Calculated properties

substitutional Pd on the Ta site in amorphous Ta₅₀N₃₂O₁₈ (mean over sites) was studied in PBEsol on r²SCAN geometries (remark: not checked against measurements; a learned potential made the glass; some hops differ from the host atom's; only 2 sites gave a value; sites were chosen for an easy hop of the host's atom), where its E_bind to an adjacent Ta vacancy (> 0 for attraction) equals -0.17 eV and its excess activation energy of vacancy-mediated hopping over Ta's own (hop barrier difference less vacancy binding) equals 0.17 eV. V migration by the vacancy mechanism in OsAl (Pm-3m) (on Al's site, paired with a vacancy of Al) was studied in PBEsol on r²SCAN geometries (remark: not checked against measurements; a lower, disordered structure isn't counted; activation energies built on it missed their lab check), where its barrier to long-range 3D migration equals 4.63 eV and its energy of the highest solute–vacancy exchange transition state above the lowest-energy solute–vacancy pair equals 4.63 eV. Within r²SCAN, a Si_Bi center in Aurivillius-phase SrBi₂Ta₂O₉ (Cmc2₁) is found to have a Bader charge of the Si atom in charge state +1 of 3.29 e. Within ωB97M-V//ωB97X-D3(BJ), the gas-phase protolysis HfI4 + HBr → HfBrI3 + HI is found to have an Eckart tunneling correction factor for the highest transition state at 100 °C of 1.1, an Eckart tunneling correction factor for the highest transition state at 200 °C of 1.1, an Eckart tunneling correction factor for the highest transition state at 300 °C of 1 and an Eckart tunneling correction factor for the highest transition state at 400 °C of 1. Se on As's site next to a vacancy of Ga in zinc-blende GaAs (F-43m) (charge -1, spin 1/2, about Cs symmetry, nucleus: Ga with 4 As at 2.46 to 2.50 Å, 2.47 Å from the atom with the most spin, mean of 2 alike) was studied in r²SCAN on HSE06 geometries (remark: probably depends on the cell's size), where its net unpaired spin inside the atomic Voronoi polyhedron equals 0.030 electrons. Within RPBE//rev-vdW-DF2, the splitting of Ta(CH₃)₃Cl₂* into Ta(CH₃)₂Cl₂* and CH₃* on the silicon-terminated (10-12) face of TaSi₂ already carrying 17.7 adsorbed tantalum atoms per square nanometer (1.53 nm² cell) (remark: the surface itself rearranges; it may split as it lands; the layer has a lower arrangement that the search missed; the saddle is mainly another motion than the bond's breaking) is found to have an activation energy (Ea) relative to the adsorbed reactant state of 0.47 eV. Within PBEsol ΔSCF on r²SCAN geometries, a Cd_Mg center in rock-salt MgO (charge 0, atom: Mg with 6 O at 2.01 to 2.11 Å, 4.2 Å from the defect) (remark: such values missed their lab check, which had only other elements; the frozen core may make Mg's shifts 10 to 20% too large) is found to have a binding-energy shift of the Mg 2p photoemission peak from its position in the defect-free material of -0.16 eV. Within RPBE, tantalum diffusing through bulk molybdenum (remark: the same calculation in r2SCAN missed its lab check) is found to have an Em of the substitutional Ta–Mo vacancy pair of 1.26 eV. Within r²SCAN with HSE06 band edges + a polaron self-interaction correction, a K_Al center in MgAl₂O₄ spinel (remark: the host's gap may be too narrow) is found to have a (−/2−) level relative to the valence band maximum of 2.78 eV and a (−/2−) level's depth below the conduction band minimum of 4.40 eV. Tc on Al's site in α-Al2O3 (R-3c) (charge +2, spin 1, about C1 symmetry, nucleus: Al with 6 O at 1.84 to 1.96 Å, 3.32 Å from the atom with the most spin) was studied in r²SCAN on HSE06 geometries (remark: the isotropic part lacks core polarization), where its isotropic hyperfine parameter a for ²⁷Al equals 7.74 MHz and its ²⁷Al anisotropic hyperfine constant b (A∥ = a + 2b) equals 1.10 MHz. Within LAK on r²SCAN geometries, an O atom (bonded to 1 In and 3 Zn; 3.20 Å from the defect) at an O vacancy with one H 3.4 Å away (charge -1; as H on metal; the missing O was bonded to 3 In and 1 Zn; the metals nearest to the vacant site are Zn at 1.6 Å, In at 1.9 Å, In at 1.9 Å, In at 2.8 Å and In at 3.4 Å) in non-crystalline In-Zn oxide of metal composition In:Zn = 1:1 (remark: such values missed their lab check; a learned potential made the glass; it may ionize in a larger cell; metals trap two of the electrons, and in HSE06 such forms are almost never as stable as charge +1) is found to have an electric quadrupole coupling constant C_Q of the O-17 nucleus of 2.62 MHz. the reaction Ni(iPr-dad)2* → Ni(CH3CH(CH3)NCHCHNC(CH3)CH3)(iPr-dad)* + H* on Ni/Si-terminated NiSi(111) precovered with 0.6 iPr-dad per nm² (1.54 nm² cell, iPr-dad: 1,4-diisopropyl-1,4-diazabutadiene) was studied in r²SCAN+rVV10//rev-vdW-DF2 (remark: the same calculation in rev-vdW-DF2 missed its lab check on clean surfaces' barriers; any barrier to entering the layer is left out), where its Ea,app (from the gas-phase reactant) equals -0.52 eV. adsorbed Si₂Cl₆ on the mixed Co/Si-terminated (100) surface of CoSi with an ethylcyclopentadienyl (EtCp) precoverage of 1.9 per nm² (1.56 nm² cell) was studied in optB88-vdW//rev-vdW-DF2 (remark: the same calculation in rev-vdW-DF2 missed its lab check on clean surfaces), where its energy of adsorption (negative = exothermic) equals -1.68 eV. the reaction Ti(CH3CH(CH3)O)2* → Ti(CH3CH(CH3)O)(CH3C(CH3)O)* + H* on Si/Ti-terminated C54-TiSi2(131) (axes a < b < c) was studied in r²SCAN+rVV10//rev-vdW-DF2 (remark: the same calculation in rev-vdW-DF2 missed its lab check; the barrier may be too low, as DFT didn't follow the whole path), where its activation energy (Ea) relative to the adsorbed reactant state equals 0.96 eV. Within collision-limit rate theory on ωB97M-V//ωB97X-D3(BJ), the ligand redistribution ScHBr₂(g) + AlH₃(g) → ScH₂Br(g) + AlH₂Br(g) (remark: not checked against measurements; no saddle was found, and the real rate may be far lower; the pair may be trapped as a complex) is found to have a log10 of an upper limit on the rate constant (cm³ molecule⁻¹ s⁻¹) at 100 °C in the high-pressure limit of -17.4, a log10 of an upper limit on the rate constant (cm³ molecule⁻¹ s⁻¹) at 200 °C in the high-pressure limit of -15.5, a log10 of an upper limit on the rate constant (cm³ molecule⁻¹ s⁻¹) at 300 °C in the high-pressure limit of -14.2 and a log10 of an upper limit on the rate constant (cm³ molecule⁻¹ s⁻¹) at 400 °C in the high-pressure limit of -13.3. An N atom (in F4H3N2W; bonded to H, N and W; donating an H bond to O) of the adsorbed product of the step O-WF5* + N2H4 → O-WF4(NHNH2)* + HF (earlier: WF6 binds at O-H and loses F as HF) on low-cristobalite SiO₂ (101) facet terminated by single silanols at 4.9/nm² (coverage 0.61 per nm²) was studied in HSE06 ΔSCF on r²SCAN+rVV10 geometries (remark: its lab check passed, but had no case like this; the product may have lower forms), where its N 1s core ionization energy (relative to the vacuum level of the surface with no adsorbate, calibrated using one experimental peak) equals 405.76 eV. The band of the antisymmetric C-H stretch of CH3 bonded to C (mixed with the antisymmetric C-H stretch of CH3 bonded to N; 8 modes per cell) at the reacting site after the step Hf(NEtMe)4 → Hf(NEtMe)3* + NEtMe* on clean Si(100)-p(2×2) with buckled dimers (1.2 nm² cell) was studied in rev-vdW-DF2 (remark: not checked against measurements; the product may have lower forms), where its IR intensity per cell from the dynamic dipole normal to the surface equals 31 km/mol. Within ωB97M-V/SMD//B3LYP-D4, the aqueous cleavage of the Si-Si bond of SiH2-Si on an edge of a ten-atom cage cut from silicon and capped with H, as on a (100) face (a cluster model of silicon) by NH2O⁻ (3 further explicit waters, etchant at 1 mol/L, associative path) (remark: this method missed its lab check; no saddle was found, so a constrained structure stands in for it; in ωB97M-V/SMD it lies below a neighboring minimum, so is no barrier from that side) is found to have a free-energy change at 25 °C on going from the isolated reactants to the third transition state (formation of the Si-O bond) of 36.6 kJ/mol. CH₃OH* → CH₂OH* + H* on acac-precovered Rh(211) (1.7 acac/nm²) (1.78 nm² cell, acac: acetylacetonate) was studied in optB88-vdW//rev-vdW-DF2 (remark: the same calculation in rev-vdW-DF2 missed its lab check on clean surfaces' barriers; the barrier may be too high, as the path starts above the reactants' lowest state; any barrier to entering the layer is left out), where its Ea,app (from the gas-phase reactant) equals -0.31 eV. An H atom (neighbours Ga at 1.59 Å (which has 4 O); nearest O at 2.40 and 2.53 Å) at interstitial H (charge -1; as H on metal; nearest metals Ga at 1.6 Å, Ga at 2.5 Å, Zn at 2.6 Å, Ga at 2.9 Å and Ga at 3.1 Å) in non-crystalline Ga-Zn oxide of metal composition Ga:Zn = 2:1 was studied in LAK on r²SCAN geometries (remark: such values missed their lab check, which had only other elements; a learned potential made the glass; usually not the lowest form at this charge), where its quadrupolar coupling C_Q(²H) equals 0.067 MHz and its asymmetry ηQ of the quadrupole coupling tensor equals 0.08. Within HSE06-D3(BJ)//r²SCAN+rVV10, the reaction Cl* + H* → HCl(g) (recombinative desorption) at facing atoms of two dimer rows (Ge-Cl and Ge-H) on otherwise bare Ge(001)-(2×1) (2.56 nm² cell) (remark: r2SCAN+rVV10 missed its lab check on barriers) is found to have an energy barrier of 1.37 eV, a barrier for the back reaction of the adsorbed products of 0.23 eV and an overall energy barrier including desorption (largest rise from any state to a later one) of 1.55 eV. An O atom (bonded to 2 Si at 1.62 Å and 1 La at 2.91 Å; bonded to the added La; 3.8 Å into the amorphous SiO2 from the electrode's outer plane) at La on Mo's site (1.6 Å into the amorphous SiO2 from the electrode's outer plane) in a stack of Mo(110)/amorphous SiO₂/Mo(110) with an excess of 1.8 O atoms nm⁻² was studied in LAK ΔSCF on r²SCAN geometries (remark: atoms' shifts narrowly missed their lab check; one small model of the interface; the stack has a lower, rebuilt form; includes a wider rearrangement of the stack; atoms move off their sites), where its O 1s CLS vs. the same atom with the defect absent equals 0.67 eV. A Zn_Ga-Cd_Ga pair in wurtzite GaN (P6₃mc) (charge -1, spin 1/2, about C1 symmetry, nucleus: Ga with 4 N at 1.92 to 1.96 Å, 3.54 Å from the atom with the most spin) was studied in HSE06 (remark: the isotropic part lacks core polarization), where its ⁶⁹Ga principal hyperfine coupling constant (smallest in magnitude) equals -20.0 MHz, its intermediate-magnitude principal value of the ⁶⁹Ga hyperfine tensor equals -21.2 MHz and its largest-magnitude principal value of the ⁶⁹Ga hyperfine tensor equals -21.4 MHz. Mo_Zn-doped Zn₂SnO₄ (P₄₁₂₂) at 3.12% Zn-site occupancy, 7.7×10²⁰ cm⁻³ (periodic array of neutral dopants, site beside 6 O, at the undoped r2SCAN lattice, no spin-orbit coupling) was studied in r²SCAN (remark: not checked against measurements), where its computed mean in-gap impurity-band position ⟨EIB⟩ − E_VBM (majority spin) equals 1.74 eV, its computed E_min − E_VBM for the majority-spin impurity band in the gap equals 1.55 eV, its computed top of the majority-spin in-gap impurity band relative to the VBM equals 1.88 eV, its fractional occupation of the majority-spin impurity band in the band gap equals 100 %, its projection of the spin-up (majority) in-gap impurity band onto the Mo atom equals 79 % and its contribution from the neighbours of Mo to the impurity band in the band gap (majority spin) equals 13 %. Within HSE06, S on O's site in rutile SnO2 (P42/mnm) (charge +1, spin 1/2, about C2v symmetry, nucleus: Sn with 6 O at 2.06 to 2.10 Å, 3.75 Å from the atom with the most spin, mean of 2 alike) (remark: this charge is never the stable one; the isotropic part lacks core polarization) is found to have a ¹¹⁹Sn isotropic hyperfine parameter of 15.9 MHz and an anisotropic part (A∥ − a)/2 of the ¹¹⁹Sn hyperfine interaction of -0.30 MHz. Within ωB97M-V/SMD//B3LYP-D4, the third activated complex formed as water breaks the Si–N bond of Si(NH₂)(OH)₂-NH₂ (a cluster mimicking silicon nitride) with the help of NH₃ in an aqueous medium (3 further explicit waters, etchant at 1 mol/L, associative path; at this point: Si-N breaks) is found to have a Wiberg bond index of the Si–N bond to the leaving group of 0.12, an IAO net charge q(Si) of the central atom of 1.86 e and an IAO atomic charge on the departing N atom of -0.83 e. trivalent Si center back-bonded to two Si atoms and one O atom near the Si(001)/HfO₂ interface (0.4 Å into the Si from interface 1, the upper (001) face of Si against HfO2, total charge 0, reaction: Si• + H2O → Si-OH + H) was studied in r²SCAN+rVV10 (remark: one path at one site in one model; the released atom ends up bonded, not free; HSE06 and r2SCAN have different tops; not checked against measurements), where its forward reaction barrier equals 1.30 eV and its energy of the transition state relative to the final state equals 1.62 eV. An O atom (bonded to 3 Ga at 1.83 to 2.11 Å) in non-crystalline Ga-Zn oxide of metal composition Ga:Zn = 1:1 (defect-free, quenched sample 7) was studied in HSE06 on r²SCAN geometries (remark: such values missed their lab check; a learned potential made the glass), where its electric quadrupole coupling constant C_Q of the O-17 nucleus equals 5.35 MHz. Within r²SCAN+rVV10 on rev-vdW-DF2 geometries, an ordered monolayer of the amine C6H7N (R-NH2 → RNH2*, R = phenyl) on Ru(10-10) (clean surface) (4.36 molecules per nm², 2 per cell) (remark: not checked against measurements) is found to have an energy of reaction per attached molecule starting from the unfunctionalised substrate and the gas (negative if downhill) of -1.51 eV and a work function Φ of the uncoated substrate of 4.85 eV. Within LAK with a full core hole on r²SCAN geometries, an O atom (neighbours Ga at 1.92 Å (which has 4 O), Ga at 1.97 Å (4 O), In at 2.18 Å (5 O); 2.51 Å from the defect) at an O vacancy (charge +2; the missing O was bonded to 1 In and 2 Ga; nearest metals Ga at 2.3 Å, In at 2.3 Å, Ga at 2.8 Å, Ga at 3.2 Å and Ga at 3.2 Å) in a-InGaZnO (In:Ga:Zn = 1:3:2) (1 eV broadening, energy scale calibrated to ZnO's measured peak) (remark: not checked against measurements; a learned potential made the glass) is found to have a peak absorption cross section at the oxygen K edge (1st peak out of 5) of 1.10 Mb, a σ_peak (O K-edge, 2nd of 5 peaks) of 0.71 Mb, a photoabsorption cross-section σ at the 3rd of 5 O K-edge peaks of 0.66 Mb, an oxygen K-edge X-ray absorption cross section at peak 4 of 5 of 0.63 Mb and an oxygen K-edge X-ray absorption cross section at peak 5 of 5 of 0.56 Mb. Within G0W0@ωB97X-D3(BJ)//ωB97X-D3(BJ), gaseous SnFCl2 (name: dichlorofluorotin) (remark: not checked against measurements) is found to have a binding energy of the occupied level numbered 1 from the HOMO, degenerate sets counted once of 10.3 eV, a binding energy of the occupied level numbered 2 from the HOMO, degenerate sets counted once of 12.3 eV, a binding energy of the occupied level numbered 3 from the HOMO, degenerate sets counted once of 12.6 eV, a binding energy of the occupied level numbered 4 from the HOMO, degenerate sets counted once of 13.0 eV, a binding energy of the occupied level numbered 5 from the HOMO, degenerate sets counted once of 13.3 eV and a binding energy of the occupied level numbered 6 from the HOMO, degenerate sets counted once of 13.8 eV. SiCH₃ on the θ-CuAl₂(101) surface terminated by Al and Cu was studied in optB88-vdW//rev-vdW-DF2 (remark: the same calculation in rev-vdW-DF2 missed its lab check), where its formation energy relative to CH₄(g), SiH₄(g) and H₂(g) equals 0.29 eV.